| Formula | Case | Method | Remark | Result |
|---|---|---|---|---|
| isolated Cu adatom on NH-terminated TiN(111) (1 ML NH on the sites of the next N layer) | - | r²SCAN+rVV10 | this method missed its lab check on barriers; an idealized termination | surface migration energy by the hopping mechanism, easiest direction 0.714 eV |
| monoclinic HfO2 | niobium on the hafnium site (Nb_Hf), charge -1, spin 1, about C1 symmetry, nucleus: Hf with 7 O at 2.04 to 2.27 Å, 3.41 Å from the atom with the most spin, mean of 2 alike | DD-PBE0 on HSE06 geometries | hardly checked against measurements for such a metal; the isotropic part lacks core polarization | isotropic hyperfine coupling constant of ¹⁷⁷Hf 5.79 MHz; axial hyperfine constant b of hafnium-177 with A∥ = a + 2b -0.14 MHz |
| SiO2 (amorphous) | reaction Si-O + HBr → Si-Br + H-O of one molecule with one Si-O bond, on average for 3 bonds taken as representative | r²SCAN+rVV10 | barely checked against measurements; a learned potential made the glass; probably about 0.2 eV too low, to judge by coupled cluster on molecules; at some sites the attacked bond doesn't fully break | E(TS) − E(free molecule) − E(empty glass) 1.65 eV; activation energy E_a from the lowest-energy pre-reaction state at the bond 1.70 eV |
| gas-phase ion-pair formation e⁻ + GeH2(tBu) → GeH2⁻ + tBu⁺ + e⁻ | - | CCSD(T)//ωB97X-D3(BJ) | not checked against measurements | E_th (thermochemical, 0 K) 7.60 eV |
| HfO2 in the orthorhombic Pbcn structure with 3.12% Al and 3.12% Nb substitution on the cation sublattice | zero stress, one Hf30AlNbO64 special quasirandom structure (SQS) | r²SCAN+rVV10 | - | effective coordination number around O 2.9; average bond length of O 2.071 Å |
| aqueous-phase [Pb(NH2OH)(H2O)5]2+ | distorted pentagonal pyramidal, singlet, ligand bound by 1 O on N, protonated at amine N; ligand, in any protonation state: hydroxylamine | B3LYP-D4/C-PCM with no outer waters | - | d(O–H) of the most positively charged hydrogen 0.971 Å; E_ZPE 423.3 kJ mol⁻¹; coordination number of Pb 6 |
| amorphous In-Zn oxide (In:Zn = 1:5) | Zn atom (neighbours O at 1.99, 2.00 and 2.04 Å; H at 1.66 Å; nearest metal Zn at 2.97 Å; 1.66 Å from the defect) at interstitial H (charge -1; as H on metal; nearest metals Zn at 1.7 Å, Zn at 1.7 Å, In at 2.7 Å, In at 3.0 Å and Zn at 3.0 Å) | LAK ΔSCF on r²SCAN geometries | not checked against measurements; a learned potential made the glass; usually not the lowest form at this charge; without the cell's charged background, about 0.2 eV higher per unit of positive charge | ΔE_B(Zn 2p) with respect to the pristine-film Zn average 0.32 eV |
| Si(111), with one H on each top Si atom | etch step (*Si)2Si(OH)2 + H2O(g) → (*Si)Si(OH)3 + *SiH (H2O breaking the Si-Si back bond; once the site has reacted with 1 H2O), 1.15 nm² cell | r²SCAN+rVV10 | - | μ_⊥(TS) − μ_⊥(initial surface) per cell, positive toward the vacuum -0.10 e Å; transition-state Hirshfeld charge of the reacting oxygen atom -0.12 e; transition-state Hirshfeld charge of the reacting hydrogen atom 0.09 e; dipole change Δμ per cell along the outward surface normal (adsorbed-product state minus starting surface) -0.05 e Å |
| an isolated pair of neutral Sc and Sb atoms | lowest electronic state found, relative to the separate atoms | scalar-relativistic CCSD(T) | not checked against measurements | V(r = 0.25 Å) 10969.1 eV; V(r = 0.3 Å) 7135.4 eV; V(r = 0.35 Å) 4811.4 eV; V(r = 0.4 Å) 3378.3 eV; V(r = 0.45 Å) 2454.5 eV; V(r = 0.5 Å) 1836.3 eV |
| Ni(CH2CHCH2)2 adsorbate on NiSi2(111), Si-terminated | - | r²SCAN+rVV10//rev-vdW-DF2 | the same calculation in rev-vdW-DF2 missed its lab check on binding energies | ΔG_ads (harmonic approximation, 200 °C, 10 Pa) -1.76 eV; ΔG_ads (harmonic approximation, 300 °C, 10 Pa) -1.48 eV; ΔG_ads (harmonic approximation, 400 °C, 10 Pa) -1.20 eV |
| hydroxylated rutile SnO2(110), with 4.7 terminal OH and 4.7 bridging OH per nm², after adsorbing 3.1 HF per nm² | 1.29 nm² cell | r²SCAN+rVV10 | sensitive to the slab's thickness | initial mean Bader charge of surface Sn later bonded to 1 added F 2.60 e; avg. Bader partial charge, surface Sn carrying 1 added F, after modification 2.66 e; average backbond length to O before the modification for surface Sn bound to 1 of the added F (intact backbonds only) 2.078 Å; d_bb(Sn–O), mean over intact back bonds, after modification, surface Sn bonded to 1 added F 2.066 Å |
| eta-TiNi3 | relaxed using the r2SCAN functional | PBEsol | - | v_F (Fermi-surface average) 3.74 ×10⁵ m/s |
| a-InGaZnO4 (cooling rate 3 K/ps) | O atom (bonded to 2 Ga and 1 Zn; 3.14 Å from the defect) at an O vacancy holding one H (charge -1; as H on metal; the missing O was bonded to 1 In, 1 Ga and 1 Zn; nearest metals In at 1.7 Å, Ga at 1.8 Å, Zn at 2.1 Å, Zn at 2.8 Å and Ga at 3.1 Å) | HSE06 on r²SCAN geometries | such values missed their lab check; a learned potential made the glass; metals trap two of the electrons, and in HSE06 such forms are almost never as stable as charge +1 | C_Q(¹⁷O) -4.73 MHz |
| magnesium- and hafnium-codoped wurtzite GaN, with 4.17% and 4.17% of cation sites occupied, respectively | zero stress, one Ga44Mg2Hf2N48 special quasirandom structure (SQS) | r2SCAN | not checked against measurements | longitudinal acoustic velocity along c (open circuit) 7.72 km s⁻¹ |
| reaction Ru(cod)(CO)3(g) + 10 H2(g) → Ru(s) + 3 CO(g) + 8 CH4(g) | cod: 1,5-cyclooctadiene | rev-vdW-DF2 | this method missed its lab check, putting depositions too far uphill | reaction energy from total electronic energies -5.62 eV; ΔG_rxn (200 °C, each gas at 1 bar) -5.40 eV; ΔG_rxn (300 °C, each gas at 1 bar) -5.60 eV; ΔG_rxn (400 °C, each gas at 1 bar) -5.76 eV |
| the aqueous conversion of [Ti(C2H3O2)(OH)3(H2O)] (distorted octahedral, singlet, ligand bound by 2 carboxyl O) to [Ti(C2H3O2)(OH)3(H2O)2] (octahedral, singlet, ligand bound by 1 carboxyl O) | balanced by liquid water; ligand, in any protonation state: acetate | LC-ωPBE-D3(BJ)/SMD//B3LYP-D4 with no outer waters | not checked against measurements | ΔG°(25 °C) 17.8 kJ mol⁻¹ |